| crystal | symmetry | system | theory | result |
|---|---|---|---|---|
| Sc6Al2O | Fm-3m | - | LDA | density of states within about 0.4 eV of the Fermi level 0.962 states/eV per atom |
| MnCo<sub>2</sub>Pd<sub>3</sub>Ni<sub>9</sub> | Cm | - | r2SCAN | density of states within about 0.4 eV of the Fermi level 1.022 states/eV per atom; spin polarisation near the Fermi level -66.70 %; largest spin moment on one atom 3.492 μB |
| CaYAgAl | F-43m | neutral Y vacancy, 32-atom cell | r²SCAN+SOC | density of states within about 0.4 eV of the Fermi level 0.573 states/eV per atom |
| Hf<sub>6</sub>NiSe<sub>2</sub> | P31m | neutral vacant Hf site (11-fold site), 27-atom host supercell | PBEsol | density of states within about 0.4 eV of the Fermi level 0.672 states/eV per atom |
| B11 TiAg | P4/nmm | - | HSE06 | density of states within about 0.4 eV of the Fermi level 0.308 states/eV per atom |
| TiAl<sub>2</sub> | C2/m | substitutional Cd on the Ti site, 1/18 substitution | vdW-DF-C09 | density of states within about 0.4 eV of the Fermi level 0.485 states/eV per atom |
| In<sub>4</sub>Se<sub>3</sub>S<sub>2</sub> | C2/m | substitutional Ge on the In site (next to 3 S and 3 Se), 1/12 substitution | r2SCAN | density of states within about 0.4 eV of the Fermi level 0.216 states/eV per atom |
| Ca<sub>2</sub>Rh<sub>4</sub>AlSi<sub>3</sub> | C222 | substitutional Sb on the Si site (4-fold site), 1/9 substitution | optB88-vdW | density of states within about 0.4 eV of the Fermi level 0.444 states/eV per atom |